Relaxed structures from a DFT study of the etch step (*N)SiF3 + PF3(g) → *N(PF2) + SiF4(g) (PF3 breaking the last Si-N back bond; once the site has reacted with 2 HF) on β-Si3N4(0001) with 6.0 NH2 and 6.0 NH per nm²

They can include metastable forms, forms that only their symmetry keeps from distorting, and reference structures, such as a clean host or a free molecule. Many lattices were held, and may come from another functional. Learned potentials proposed many of the starting structures, and made any amorphous part.

A slab (6 F, 45 H, 68 N, 1 P and 45 Si atoms), relaxed in r2SCAN+rVV10 with the first 60 atoms held:
165
Lattice="13.1581 0 0 -6.5791 11.3953 0 0 0 25" pbc="T T F"
H 10.91 0.98 6
H 6.86 1.36 6
H 1.97 1.46 6
H 4.33 4.77 6
H 0.28 5.16 6
H 8.55 5.26 6
H -2.25 8.57 6
H 6.86 8.96 6
H 1.97 9.06 6
H 4.55 1.87 6.36
H -0.66 2.73 6.36
H 9.27 3 6.36
H -2.03 5.66 6.36
H 5.92 6.52 6.36
H 2.69 6.8 6.36
H 4.55 9.46 6.36
H -0.66 10.32 6.36
H -3.89 10.6 6.36
N 8.77 0 7.2
Si 10.49 0.21 7.2
Si 7.73 1.38 7.2
Si 1.52 2.21 7.2
N -0.2 2.39 7.2
N 4.61 2.43 7.2
N 8.75 2.78 7.2
N 2.19 3.8 7.2
Si 3.91 4.01 7.2
Si 1.15 5.18 7.2
Si 8.1 6.01 7.2
N -1.97 6.22 7.2
N 6.38 6.19 7.2
N 2.17 6.58 7.2
N 8.768 7.6 7.2
Si -2.67 7.81 7.2
Si 7.73 8.98 7.2
Si 1.52 9.8 7.2
N -0.2 9.99 7.2
N 4.61 10.02 7.2
N -4.41 10.38 7.2
N 4.39 0 8.65
N 10.98 1.02 8.65
N 1.97 1.37 8.65
N 6.78 1.41 8.65
Si 5.06 1.59 8.65
Si -1.15 2.42 8.65
Si 9.25 3.59 8.65
N -2.19 3.8 8.65
N 4.41 4.82 8.65
N 0.2 5.2 8.65
N 8.55 5.17 8.65
Si -1.52 5.39 8.65
Si 5.43 6.22 8.65
Si 2.67 7.38 8.65
N 4.39 7.6 8.65
N -2.17 8.62 8.65
N 1.97 8.97 8.65
N 6.78 9 8.65
Si 5.06 9.19 8.65
Si -1.15 10.02 8.65
Si -3.91 11.18 8.65
N 8.769 0.012 10.124
Si 10.49 0.207 10.106
Si 7.739 1.4 10.101
Si 1.494 2.206 10.098
N -0.226 2.395 10.103
N 4.63 2.42 10.091
N 8.76 2.801 10.099
Si 3.913 3.995 10.091
Si 1.154 5.183 10.121
Si 8.089 6 10.106
N -1.938 6.212 10.103
N 6.362 6.192 10.095
N 2.176 6.588 10.097
N 8.776 7.587 10.13
Si -2.661 7.792 10.104
Si 7.739 8.976 10.101
Si 1.509 9.819 10.096
N -0.217 9.986 10.095
N 4.615 10.016 10.092
N -4.391 10.368 10.091
N 2.197 3.796 10.178
N 2.011 1.332 11.458
Si 5.074 1.562 11.533
N 4.405 4.825 11.541
Si 2.661 7.424 11.54
N 1.967 8.998 11.544
N 10.983 1.004 11.56
N 6.79 1.421 11.553
Si -1.16 2.406 11.585
Si 9.248 3.601 11.569
N 0.241 5.18 11.598
N 8.522 5.172 11.564
Si -1.491 5.379 11.571
Si 5.422 6.238 11.55
N 4.382 7.613 11.646
N -2.181 8.602 11.555
N 6.794 9.021 11.554
Si 5.075 9.203 11.556
Si -1.153 9.985 11.56
Si -3.898 11.167 11.552
N -2.189 3.8 11.664
N -2.179 11.373 11.663
H 2.219 1.951 12.236
N 4.509 2.444 12.892
N 8.741 2.722 12.946
N 6.404 6.224 12.943
N -2.054 6.261 12.922
N 2.125 6.581 12.915
N -0.155 9.974 12.944
N 4.564 10.066 12.938
Si 10.467 0.241 13.033
Si 7.712 1.356 13.02
N -0.244 2.368 13.007
Si 3.948 4.041 12.978
Si 8.105 6.017 13.022
Si -2.705 7.836 13.02
Si 7.708 8.983 13.029
Si 1.539 9.801 13.018
N -4.432 10.36 12.965
H 0.537 1.748 13.139
Si 1.132 5.199 13.103
N 8.749 7.613 13.175
N 2.181 11.39 13.17
H 4.168 1.823 13.619
H 9.503 2.645 13.625
N 2.314 3.991 13.582
H -2.484 5.625 13.597
H 6.098 6.934 13.613
H 4.207 9.424 13.644
H -0.505 10.64 13.633
H -0.282 3.125 13.675
H 2.676 6.835 13.727
H -3.689 10.32 13.663
N 6.695 1.261 14.413
N 0.066 5.236 14.428
N 8.672 5.188 14.423
H -0.686 5.907 14.429
N -2.27 8.734 14.427
N 6.691 8.877 14.424
N 2.08 8.973 14.447
N 10.827 1.127 14.463
H 8.42 4.216 14.542
H 11.772 1.448 14.618
H 6.003 1.971 14.603
N 4.497 4.652 14.551
H -1.292 8.911 14.602
H 6.077 9.66 14.602
H 4.421 5.657 14.674
H 1.557 8.152 14.728
H 5.434 4.393 14.848
H 2.19 9.588 15.245
H 10.402 0.776 15.311
H 7.155 0.969 15.264
Si 2.693 3.795 15.27
H 0.265 4.837 15.33
H 8.63 5.702 15.292
H -2.762 8.48 15.274
H 7.195 8.632 15.268
F 3.656 2.593 15.752
F 1.327 3.065 15.797
F 0.297 0.213 16.246
P 1.875 0.163 16.213
F 2.608 5.046 16.266
F -4.563 10.042 16.684
F 2.124 0.802 17.626

A slab (6 F, 45 H, 68 N, 1 P and 45 Si atoms), relaxed in r2SCAN+rVV10 with the first 60 atoms held:
165
Lattice="13.1581 0 0 -6.5791 11.3953 0 0 0 25" pbc="T T F"
H 10.91 0.98 6
H 6.86 1.36 6
H 1.97 1.46 6
H 4.33 4.77 6
H 0.28 5.16 6
H 8.55 5.26 6
H -2.25 8.57 6
H 6.86 8.96 6
H 1.97 9.06 6
H 4.55 1.87 6.36
H -0.66 2.73 6.36
H 9.27 3 6.36
H -2.03 5.66 6.36
H 5.92 6.52 6.36
H 2.69 6.8 6.36
H 4.55 9.46 6.36
H -0.66 10.32 6.36
H -3.89 10.6 6.36
N 8.77 0 7.2
Si 10.49 0.21 7.2
Si 7.73 1.38 7.2
Si 1.52 2.21 7.2
N -0.2 2.39 7.2
N 4.61 2.43 7.2
N 8.75 2.78 7.2
N 2.19 3.8 7.2
Si 3.91 4.01 7.2
Si 1.15 5.18 7.2
Si 8.1 6.01 7.2
N -1.97 6.22 7.2
N 6.38 6.19 7.2
N 2.17 6.58 7.2
N 8.768 7.6 7.2
Si -2.67 7.81 7.2
Si 7.73 8.98 7.2
Si 1.52 9.8 7.2
N -0.2 9.99 7.2
N 4.61 10.02 7.2
N -4.41 10.38 7.2
N 4.39 0 8.65
N 10.98 1.02 8.65
N 1.97 1.37 8.65
N 6.78 1.41 8.65
Si 5.06 1.59 8.65
Si -1.15 2.42 8.65
Si 9.25 3.59 8.65
N -2.19 3.8 8.65
N 4.41 4.82 8.65
N 0.2 5.2 8.65
N 8.55 5.17 8.65
Si -1.52 5.39 8.65
Si 5.43 6.22 8.65
Si 2.67 7.38 8.65
N 4.39 7.6 8.65
N -2.17 8.62 8.65
N 1.97 8.97 8.65
N 6.78 9 8.65
Si 5.06 9.19 8.65
Si -1.15 10.02 8.65
Si -3.91 11.18 8.65
N 8.768 0.009 10.129
Si 10.488 0.204 10.103
Si 7.736 1.398 10.103
Si 1.5 2.213 10.093
N -0.224 2.414 10.099
N 4.626 2.423 10.091
N 8.758 2.8 10.101
Si 3.916 4 10.113
Si 1.153 5.188 10.127
Si 8.089 5.998 10.104
N -1.936 6.213 10.104
N 6.361 6.182 10.093
N 2.177 6.589 10.093
N 8.775 7.581 10.127
Si -2.661 7.793 10.103
Si 7.743 8.973 10.1
Si 1.508 9.812 10.101
N -0.215 9.986 10.092
N 4.621 10.021 10.09
N -4.372 10.35 10.081
N 2.199 3.803 10.179
N 1.981 1.305 11.43
Si 5.062 1.558 11.528
Si 5.416 6.244 11.539
Si 2.673 7.42 11.537
N 1.961 8.987 11.55
Si 5.091 9.204 11.549
Si -3.9 11.16 11.542
N 10.985 1.004 11.561
N 6.782 1.429 11.555
Si -1.176 2.416 11.553
Si 9.241 3.604 11.568
N 4.425 4.803 11.598
N 0.241 5.187 11.613
N 8.519 5.174 11.566
Si -1.491 5.387 11.575
N 4.391 7.619 11.61
N -2.177 8.601 11.552
N 6.808 9.027 11.556
Si -1.153 9.986 11.554
N -2.181 11.37 11.646
N -2.195 3.806 11.659
H 1.938 1.821 12.298
N 4.488 2.408 12.904
N 8.734 2.722 12.945
N -2.055 6.264 12.921
N 6.424 6.286 12.927
N 2.219 6.526 12.899
N -0.154 9.979 12.93
N 4.574 10.059 12.934
Si 10.461 0.221 13.024
Si 7.707 1.352 13.019
N -0.198 2.399 12.974
Si 8.136 6.045 13.016
Si -2.688 7.847 13.027
Si 7.719 9.004 13.046
Si 1.537 9.795 13.029
N -4.442 10.386 12.962
Si 3.966 4.019 13.06
Si 1.143 5.232 13.117
H 0.098 1.463 13.235
N -4.392 7.634 13.171
N 2.181 11.394 13.163
H 6.125 7.053 13.547
H 4.181 1.739 13.602
H 9.483 2.686 13.639
N 2.309 3.976 13.609
H -2.414 5.638 13.642
H 4.195 9.412 13.627
H -0.519 10.61 13.643
H -0.68 2.845 13.749
H 2.872 6.674 13.668
H -3.758 10.427 13.715
H 5.734 5.201 13.902
N 6.712 1.237 14.422
N 5 4.62 14.434
N 8.628 5.197 14.427
H -0.579 6.082 14.446
N -2.236 8.723 14.437
N 6.723 8.883 14.426
N 2.085 9.006 14.441
N 10.847 1.082 14.478
P 2.012 2.579 14.532
H 8.361 4.227 14.523
N 0.101 5.336 14.458
H 5.968 1.881 14.63
H -1.255 8.872 14.623
H 6.015 9.564 14.64
H 1.84 8.06 14.687
H 11.793 1.155 14.823
H 5.476 3.791 14.782
F 4.177 6.852 14.863
H 10.233 0.843 15.247
H 7.036 8.383 15.244
H 7.163 0.921 15.27
H 8.509 5.697 15.3
H -2.737 8.465 15.277
H 2.278 9.565 15.258
H 0.513 5.201 15.37
F 3.279 2.7 15.533
F 0.939 3.055 15.602
Si 4.616 5.627 15.934
F 5.816 6.565 16.475
F 3.15 5.652 16.584
F 5.118 4.36 16.851

A slab (6 F, 45 H, 68 N, 1 P and 45 Si atoms), relaxed in r2SCAN+rVV10 with the first 60 atoms held:
165
Lattice="13.1581 0 0 -6.5791 11.3953 0 0 0 25" pbc="T T F"
H 10.91 0.98 6
H 6.86 1.36 6
H 1.97 1.46 6
H 4.33 4.77 6
H 0.28 5.16 6
H 8.55 5.26 6
H -2.25 8.57 6
H 6.86 8.96 6
H 1.97 9.06 6
H 4.55 1.87 6.36
H -0.66 2.73 6.36
H 9.27 3 6.36
H -2.03 5.66 6.36
H 5.92 6.52 6.36
H 2.69 6.8 6.36
H 4.55 9.46 6.36
H -0.66 10.32 6.36
H -3.89 10.6 6.36
N 8.77 0 7.2
Si 10.49 0.21 7.2
Si 7.73 1.38 7.2
Si 1.52 2.21 7.2
N -0.2 2.39 7.2
N 4.61 2.43 7.2
N 8.75 2.78 7.2
N 2.19 3.8 7.2
Si 3.91 4.01 7.2
Si 1.15 5.18 7.2
Si 8.1 6.01 7.2
N -1.97 6.22 7.2
N 6.38 6.19 7.2
N 2.17 6.58 7.2
N 8.768 7.6 7.2
Si -2.67 7.81 7.2
Si 7.73 8.98 7.2
Si 1.52 9.8 7.2
N -0.2 9.99 7.2
N 4.61 10.02 7.2
N -4.41 10.38 7.2
N 4.39 0 8.65
N 10.98 1.02 8.65
N 1.97 1.37 8.65
N 6.78 1.41 8.65
Si 5.06 1.59 8.65
Si -1.15 2.42 8.65
Si 9.25 3.59 8.65
N -2.19 3.8 8.65
N 4.41 4.82 8.65
N 0.2 5.2 8.65
N 8.55 5.17 8.65
Si -1.52 5.39 8.65
Si 5.43 6.22 8.65
Si 2.67 7.38 8.65
N 4.39 7.6 8.65
N -2.17 8.62 8.65
N 1.97 8.97 8.65
N 6.78 9 8.65
Si 5.06 9.19 8.65
Si -1.15 10.02 8.65
Si -3.91 11.18 8.65
N 8.769 0.005 10.129
Si 10.488 0.201 10.102
Si 7.737 1.395 10.102
Si 1.5 2.214 10.09
N -0.225 2.409 10.098
N 4.632 2.428 10.096
N 8.761 2.797 10.099
Si 3.915 4.003 10.113
Si 1.154 5.185 10.122
Si 8.088 5.999 10.104
N -1.937 6.214 10.102
N 6.36 6.179 10.095
N 2.176 6.588 10.094
N 8.776 7.583 10.129
Si -2.661 7.796 10.104
Si 7.744 8.975 10.101
Si 1.508 9.809 10.102
N -0.215 9.989 10.092
N 4.622 10.018 10.094
N -4.371 10.352 10.083
N 2.198 3.802 10.17
N 1.985 1.31 11.425
Si 5.072 1.581 11.544
Si -1.178 2.41 11.55
Si 5.421 6.234 11.55
Si 2.674 7.413 11.538
Si -3.891 11.169 11.539
N 10.984 0.996 11.563
N 6.793 1.424 11.557
Si 9.245 3.605 11.563
N 4.402 4.816 11.591
N 0.237 5.178 11.603
N 8.529 5.175 11.561
Si -1.491 5.385 11.569
N 4.392 7.614 11.618
N -2.174 8.609 11.55
N 1.956 8.98 11.555
N 6.81 9.027 11.559
Si 5.092 9.196 11.552
Si -1.156 9.999 11.552
N -2.192 3.803 11.657
N -2.175 11.389 11.652
H 1.982 1.839 12.286
N 4.54 2.462 12.922
N 8.746 2.721 12.943
N -2.044 6.265 12.917
N 6.435 6.266 12.924
N 2.208 6.504 12.894
N -0.159 9.993 12.929
N 4.583 10.051 12.942
Si 10.466 0.212 13.027
Si 7.722 1.352 13.017
N -0.209 2.375 12.977
Si 8.136 6.04 13.013
Si -2.681 7.847 13.022
Si 7.734 9.003 13.038
Si 1.528 9.794 13.031
N -4.425 10.382 12.953
Si 3.943 4.054 13.064
Si 1.129 5.202 13.108
H 0.082 1.431 13.215
N -4.383 7.63 13.174
N 2.186 11.384 13.168
N 2.269 3.919 13.548
H 9.493 2.694 13.637
H -2.416 5.639 13.632
H 6.122 6.995 13.571
H 4.24 9.401 13.649
H -0.537 10.608 13.647
H 4.4 1.823 13.696
H 2.805 6.73 13.681
H -3.746 10.436 13.709
H -0.705 2.798 13.755
H 5.687 5.063 14.185
N 6.732 1.279 14.434
N 8.658 5.197 14.422
N -2.224 8.716 14.438
N 6.762 8.903 14.446
N 10.849 1.069 14.487
P 1.989 2.524 14.464
H 8.372 4.234 14.532
N 4.764 4.745 14.526
N 0.097 5.312 14.455
H -0.585 6.056 14.458
N 2.017 8.981 14.452
H -1.241 8.867 14.617
H 6.204 2.095 14.706
H 1.645 8.081 14.713
H 6.083 9.618 14.654
H 11.794 1.133 14.837
F 4.365 7.196 14.771
H 4.921 3.924 15.11
H 7.187 0.876 15.242
H 10.23 0.827 15.25
H 8.566 5.707 15.291
H -2.711 8.437 15.28
H 7.221 8.572 15.284
H 2.323 9.506 15.257
H 0.505 5.144 15.363
F 3.263 2.622 15.49
F 0.927 2.992 15.555
Si 4.274 6.101 15.947
F 2.885 5.331 16.118
F 5.616 5.571 16.652
F 3.962 7.208 17.09

A slab (6 F, 45 H, 68 N, 1 P and 45 Si atoms), relaxed in r2SCAN+rVV10 with the first 60 atoms held:
165
Lattice="13.1581 0 0 -6.5791 11.3953 0 0 0 25" pbc="T T F"
H 10.91 0.98 6
H 6.86 1.36 6
H 1.97 1.46 6
H 4.33 4.77 6
H 0.28 5.16 6
H 8.55 5.26 6
H -2.25 8.57 6
H 6.86 8.96 6
H 1.97 9.06 6
H 4.55 1.87 6.36
H -0.66 2.73 6.36
H 9.27 3 6.36
H -2.03 5.66 6.36
H 5.92 6.52 6.36
H 2.69 6.8 6.36
H 4.55 9.46 6.36
H -0.66 10.32 6.36
H -3.89 10.6 6.36
N 8.77 0 7.2
Si 10.49 0.21 7.2
Si 7.73 1.38 7.2
Si 1.52 2.21 7.2
N -0.2 2.39 7.2
N 4.61 2.43 7.2
N 8.75 2.78 7.2
N 2.19 3.8 7.2
Si 3.91 4.01 7.2
Si 1.15 5.18 7.2
Si 8.1 6.01 7.2
N -1.97 6.22 7.2
N 6.38 6.19 7.2
N 2.17 6.58 7.2
N 8.768 7.6 7.2
Si -2.67 7.81 7.2
Si 7.73 8.98 7.2
Si 1.52 9.8 7.2
N -0.2 9.99 7.2
N 4.61 10.02 7.2
N -4.41 10.38 7.2
N 4.39 0 8.65
N 10.98 1.02 8.65
N 1.97 1.37 8.65
N 6.78 1.41 8.65
Si 5.06 1.59 8.65
Si -1.15 2.42 8.65
Si 9.25 3.59 8.65
N -2.19 3.8 8.65
N 4.41 4.82 8.65
N 0.2 5.2 8.65
N 8.55 5.17 8.65
Si -1.52 5.39 8.65
Si 5.43 6.22 8.65
Si 2.67 7.38 8.65
N 4.39 7.6 8.65
N -2.17 8.62 8.65
N 1.97 8.97 8.65
N 6.78 9 8.65
Si 5.06 9.19 8.65
Si -1.15 10.02 8.65
Si -3.91 11.18 8.65
N 8.769 0.004 10.132
Si 10.488 0.201 10.102
Si 7.736 1.397 10.103
Si 1.502 2.215 10.089
N -0.224 2.408 10.096
N 4.628 2.425 10.092
N 8.763 2.797 10.098
Si 3.915 4.003 10.115
Si 1.157 5.188 10.124
Si 8.086 6.001 10.103
N -1.934 6.215 10.103
N 6.36 6.183 10.094
N 2.179 6.592 10.098
N 8.776 7.586 10.131
Si -2.66 7.794 10.104
Si 7.742 8.975 10.101
Si 1.507 9.807 10.101
N -0.214 9.987 10.091
N 4.62 10.016 10.096
N -4.377 10.354 10.083
N 2.196 3.802 10.17
N 1.984 1.31 11.426
Si 5.064 1.579 11.54
Si -1.172 2.41 11.547
Si -1.158 10.002 11.547
Si -3.893 11.169 11.538
N 10.983 1 11.56
N 6.789 1.429 11.555
Si 9.253 3.61 11.558
N 4.402 4.811 11.585
N 0.247 5.195 11.61
N 8.538 5.18 11.556
Si -1.483 5.388 11.572
Si 5.421 6.223 11.554
Si 2.678 7.41 11.55
N 4.395 7.612 11.638
N -2.17 8.607 11.551
N 1.953 8.977 11.557
N 6.806 9.03 11.564
Si 5.088 9.197 11.557
N -2.178 11.385 11.64
N -2.184 3.805 11.655
H 2.062 1.867 12.267
N 4.514 2.447 12.907
N 8.755 2.726 12.934
N -2.045 6.265 12.919
N 6.451 6.268 12.909
N 2.227 6.511 12.924
N -0.163 10.015 12.926
N 4.577 10.058 12.947
Si 10.46 0.222 13.025
Si 7.718 1.37 13.013
N -0.196 2.371 12.967
Si 8.14 6.037 13.011
Si -2.677 7.847 13.022
Si 7.736 8.997 13.033
Si 1.523 9.806 13.019
N -4.418 10.374 12.953
Si 3.989 4.064 13.089
Si 1.144 5.203 13.116
N 8.757 0.001 13.173
H 0.118 1.431 13.189
N -4.378 7.63 13.185
H 9.502 2.697 13.628
N 2.279 3.929 13.57
H -2.435 5.636 13.622
H 2.94 6.563 13.649
H 6.092 6.907 13.616
H 4.192 9.42 13.644
H -0.534 10.652 13.628
H 4.445 1.834 13.71
H -3.722 10.415 13.695
H -0.693 2.777 13.753
N 6.722 1.334 14.431
H 5.667 4.973 14.443
N 8.69 5.187 14.408
N 0.092 5.322 14.448
N -2.208 8.721 14.434
N 2.036 8.99 14.433
N 10.846 1.085 14.481
P 1.998 2.535 14.467
H 8.387 4.228 14.512
N 4.663 4.851 14.469
H -0.602 6.052 14.451
N 6.771 8.956 14.481
H 1.74 8.042 14.613
H -1.221 8.89 14.575
H 6.132 9.738 14.574
H 6.203 2.169 14.67
H 11.788 1.157 14.835
H 10.216 0.86 15.24
H 7.181 0.966 15.254
H 4.362 4.401 15.326
H 8.577 5.698 15.274
H -2.648 8.405 15.288
H 7.38 8.924 15.294
H 2.12 9.533 15.279
H 0.413 5.056 15.364
F 4.294 7.647 15.372
F 0.865 2.969 15.52
F 3.198 2.684 15.576
F 6.468 6.392 16.207
Si 5.14 7.137 16.574
F 4.262 6.166 17.433
F 5.525 8.369 17.464

A slab (6 F, 45 H, 68 N, 1 P and 45 Si atoms), relaxed in r2SCAN+rVV10 with the first 60 atoms held:
165
Lattice="13.1581 0 0 -6.5791 11.3953 0 0 0 25" pbc="T T F"
H 10.91 0.98 6
H 6.86 1.36 6
H 1.97 1.46 6
H 4.33 4.77 6
H 0.28 5.16 6
H 8.55 5.26 6
H -2.25 8.57 6
H 6.86 8.96 6
H 1.97 9.06 6
H 4.55 1.87 6.36
H -0.66 2.73 6.36
H 9.27 3 6.36
H -2.03 5.66 6.36
H 5.92 6.52 6.36
H 2.69 6.8 6.36
H 4.55 9.46 6.36
H -0.66 10.32 6.36
H -3.89 10.6 6.36
N 8.77 0 7.2
Si 10.49 0.21 7.2
Si 7.73 1.38 7.2
Si 1.52 2.21 7.2
N -0.2 2.39 7.2
N 4.61 2.43 7.2
N 8.75 2.78 7.2
N 2.19 3.8 7.2
Si 3.91 4.01 7.2
Si 1.15 5.18 7.2
Si 8.1 6.01 7.2
N -1.97 6.22 7.2
N 6.38 6.19 7.2
N 2.17 6.58 7.2
N 8.768 7.6 7.2
Si -2.67 7.81 7.2
Si 7.73 8.98 7.2
Si 1.52 9.8 7.2
N -0.2 9.99 7.2
N 4.61 10.02 7.2
N -4.41 10.38 7.2
N 4.39 0 8.65
N 10.98 1.02 8.65
N 1.97 1.37 8.65
N 6.78 1.41 8.65
Si 5.06 1.59 8.65
Si -1.15 2.42 8.65
Si 9.25 3.59 8.65
N -2.19 3.8 8.65
N 4.41 4.82 8.65
N 0.2 5.2 8.65
N 8.55 5.17 8.65
Si -1.52 5.39 8.65
Si 5.43 6.22 8.65
Si 2.67 7.38 8.65
N 4.39 7.6 8.65
N -2.17 8.62 8.65
N 1.97 8.97 8.65
N 6.78 9 8.65
Si 5.06 9.19 8.65
Si -1.15 10.02 8.65
Si -3.91 11.18 8.65
N 8.77 0.005 10.127
Si 10.49 0.202 10.101
Si 7.739 1.396 10.101
Si 1.5 2.211 10.096
N -0.223 2.4 10.093
N 4.631 2.422 10.09
N 8.76 2.799 10.098
Si 3.917 3.999 10.115
Si 1.156 5.187 10.121
Si 8.086 6.003 10.103
N -1.937 6.215 10.102
N 6.359 6.182 10.095
N 2.177 6.591 10.096
N -4.381 7.589 10.131
Si -2.659 7.796 10.105
Si 7.742 8.98 10.101
Si 1.508 9.812 10.098
N -0.215 9.984 10.095
N 4.62 10.015 10.094
N -4.383 10.367 10.091
N 2.195 3.801 10.178
N 2.008 1.334 11.453
Si 5.075 1.572 11.537
Si 2.678 7.419 11.537
N 1.962 8.985 11.55
N 10.983 1.004 11.553
N 6.796 1.418 11.554
Si -1.169 2.41 11.553
Si 9.249 3.607 11.559
N -2.189 3.805 11.649
N 4.396 4.808 11.583
N 0.241 5.208 11.608
N 8.536 5.18 11.557
Si -1.494 5.384 11.568
Si 5.416 6.218 11.553
N 4.394 7.611 11.639
N -2.164 8.598 11.56
N 6.806 9.031 11.558
Si 5.088 9.2 11.556
Si -1.148 9.994 11.561
Si -3.892 11.175 11.55
N -2.173 11.377 11.656
H 2.19 1.95 12.239
N -0.19 2.442 12.93
N 4.522 2.442 12.891
N 8.75 2.73 12.94
N -2.051 6.248 12.934
N 6.44 6.259 12.912
N 2.206 6.536 12.915
N -0.147 9.995 12.945
N 4.572 10.064 12.937
Si 10.475 0.238 13.025
Si 7.719 1.367 13.02
Si 8.127 6.036 13.009
Si -2.681 7.84 13.028
Si 7.726 8.992 13.032
Si 1.547 9.808 13.018
N -4.432 10.379 12.965
Si 3.998 4.044 13.091
Si 1.152 5.203 13.093
N 8.768 0.004 13.18
H 0.381 1.647 13.174
N -4.384 7.626 13.183
H 9.507 2.675 13.624
N 2.297 3.95 13.598
H -2.525 5.617 13.585
H 2.92 6.615 13.631
H 6.097 6.932 13.598
H 4.178 9.428 13.63
H -0.501 10.661 13.631
H 4.322 1.827 13.67
H -0.517 2.963 13.729
H -3.721 10.388 13.696
H -0.707 5.854 14.333
N 6.712 1.31 14.425
N 8.673 5.2 14.416
N -2.234 8.722 14.44
N 6.724 8.884 14.432
N 2.111 8.971 14.427
N 10.867 1.119 14.458
H 8.398 4.237 14.55
N 4.696 4.687 14.518
H 5.669 4.961 14.483
N 0.117 5.275 14.464
H 6.123 2.105 14.636
H 1.703 8.064 14.608
H -1.255 8.912 14.599
H 6.045 9.604 14.629
H 11.827 1.308 14.704
Si 2.122 3.276 15.131
H 4.179 5.3 15.132
H 10.362 0.798 15.275
H 7.192 1.004 15.262
H 8.654 5.724 15.281
H -2.698 8.428 15.29
H 7.146 8.51 15.27
H 2.098 9.538 15.266
F 3.231 2.182 15.445
H 0.551 5.476 15.356
F 0.793 2.475 15.471
F 2.23 4.343 16.305
P -5.015 11.039 16.473
F 6.573 11.162 16.61
F -4.88 9.61 17.157
F 1.928 0.489 17.751

A slab (6 F, 45 H, 68 N, 1 P and 45 Si atoms), relaxed in r2SCAN+rVV10 with the first 60 atoms held:
165
Lattice="13.1581 0 0 -6.5791 11.3953 0 0 0 25" pbc="T T F"
H 10.91 0.98 6
H 6.86 1.36 6
H 1.97 1.46 6
H 4.33 4.77 6
H 0.28 5.16 6
H 8.55 5.26 6
H -2.25 8.57 6
H 6.86 8.96 6
H 1.97 9.06 6
H 4.55 1.87 6.36
H -0.66 2.73 6.36
H 9.27 3 6.36
H -2.03 5.66 6.36
H 5.92 6.52 6.36
H 2.69 6.8 6.36
H 4.55 9.46 6.36
H -0.66 10.32 6.36
H -3.89 10.6 6.36
N 8.77 0 7.2
Si 10.49 0.21 7.2
Si 7.73 1.38 7.2
Si 1.52 2.21 7.2
N -0.2 2.39 7.2
N 4.61 2.43 7.2
N 8.75 2.78 7.2
N 2.19 3.8 7.2
Si 3.91 4.01 7.2
Si 1.15 5.18 7.2
Si 8.1 6.01 7.2
N -1.97 6.22 7.2
N 6.38 6.19 7.2
N 2.17 6.58 7.2
N 8.768 7.6 7.2
Si -2.67 7.81 7.2
Si 7.73 8.98 7.2
Si 1.52 9.8 7.2
N -0.2 9.99 7.2
N 4.61 10.02 7.2
N -4.41 10.38 7.2
N 4.39 0 8.65
N 10.98 1.02 8.65
N 1.97 1.37 8.65
N 6.78 1.41 8.65
Si 5.06 1.59 8.65
Si -1.15 2.42 8.65
Si 9.25 3.59 8.65
N -2.19 3.8 8.65
N 4.41 4.82 8.65
N 0.2 5.2 8.65
N 8.55 5.17 8.65
Si -1.52 5.39 8.65
Si 5.43 6.22 8.65
Si 2.67 7.38 8.65
N 4.39 7.6 8.65
N -2.17 8.62 8.65
N 1.97 8.97 8.65
N 6.78 9 8.65
Si 5.06 9.19 8.65
Si -1.15 10.02 8.65
Si -3.91 11.18 8.65
N 8.77 0.011 10.123
Si 10.49 0.207 10.105
Si 7.739 1.4 10.101
Si 1.494 2.206 10.097
N -0.226 2.395 10.103
N 4.63 2.42 10.09
N 8.76 2.801 10.1
Si 3.913 3.995 10.093
Si 1.154 5.184 10.121
Si 8.088 6 10.106
N -1.937 6.213 10.103
N 6.361 6.192 10.096
N 2.176 6.588 10.097
N 8.776 7.587 10.13
Si -2.661 7.793 10.104
Si 7.739 8.976 10.101
Si 1.509 9.818 10.096
N -0.217 9.984 10.095
N 4.616 10.017 10.092
N -4.39 10.368 10.09
N 2.196 3.796 10.177
N 2.012 1.332 11.457
Si 5.074 1.562 11.532
N 4.402 4.824 11.544
Si 2.662 7.424 11.539
N 1.967 8.997 11.544
N 10.983 1.004 11.558
N 6.79 1.419 11.553
Si -1.161 2.406 11.584
Si 9.247 3.602 11.568
N 0.24 5.183 11.598
N 8.522 5.173 11.564
Si -1.492 5.38 11.571
Si 5.42 6.236 11.552
N 4.382 7.613 11.646
N -2.179 8.601 11.556
N 6.794 9.021 11.554
Si 5.076 9.203 11.556
Si -1.153 9.985 11.56
Si -3.898 11.167 11.552
N -2.189 3.801 11.663
N -2.178 11.373 11.661
H 2.212 1.951 12.237
N 4.51 2.442 12.889
N 8.738 2.724 12.945
N 6.404 6.22 12.943
N -2.054 6.26 12.922
N 2.131 6.578 12.915
N -0.155 9.975 12.945
N 4.564 10.067 12.939
Si 10.467 0.242 13.032
Si 7.713 1.357 13.019
N -0.243 2.369 13.003
Si 3.953 4.04 12.987
Si 8.104 6.016 13.023
Si -2.705 7.836 13.02
Si 7.709 8.983 13.03
Si 1.54 9.803 13.016
N -4.431 10.36 12.962
H 0.527 1.737 13.143
Si 1.132 5.202 13.102
N 8.749 7.612 13.176
N 2.181 11.392 13.168
H 4.176 1.82 13.617
H 9.499 2.65 13.626
N 2.309 3.985 13.573
H -2.485 5.624 13.597
H 6.093 6.922 13.619
H 4.199 9.426 13.641
H -0.503 10.644 13.632
H -0.292 3.115 13.683
H 2.694 6.819 13.722
H -3.696 10.331 13.67
N 6.698 1.261 14.413
N 0.067 5.245 14.429
N 8.672 5.19 14.425
H -0.682 5.919 14.423
N -2.27 8.73 14.43
N 6.696 8.88 14.426
N 2.083 8.977 14.446
N 10.824 1.128 14.464
H 11.769 1.438 14.632
H 6.005 1.971 14.601
H 8.419 4.22 14.553
N 4.503 4.621 14.564
H -1.292 8.915 14.599
H 6.068 9.655 14.599
H 4.407 5.618 14.73
H 1.565 8.152 14.723
H 5.447 4.368 14.842
H 2.178 9.596 15.242
H 10.39 0.771 15.306
H 7.162 0.977 15.265
Si 2.641 3.715 15.251
H 0.279 4.876 15.342
H 8.641 5.711 15.29
H -2.752 8.461 15.277
H 7.193 8.634 15.273
F 3.604 2.501 15.69
F 1.265 2.983 15.737
P 1.769 0.101 16.268
F 0.191 0.156 16.313
F 2.58 4.926 16.294
F -4.666 10.003 16.806
F 2.03 0.804 17.649
